First-principles data

## RuO(PhEt) adsorbed on Ru(0001), PhEt: ethylbenzene
rev-vdW-DF2 results
shortest Ru_ads–Ru_surf distance: 2.62 angstrom
nearest-neighbour O_ads–Ru_surf distance: 2.03 angstrom
longest carbon-carbon bond length in the adsorbate: 1.53 angstrom
maximum Ru-C bond length within the adsorbate: 2.25 angstrom
ruthenium–oxygen bond length in the adsorbate: 2.03 angstrom